DFT results

formula & symmetry & system & functional & mean density of states in a window of roughly ±0.4 eV centred on E_F [states/eV per atom] \\
\hline
Zn2CaSi2 & No. 44 & neutral interstitial silicon, 25-atom cell & DFT-LDA & 0.260 \\
AlGaScHf & No. 74 & - & PW91 & 0.794 \\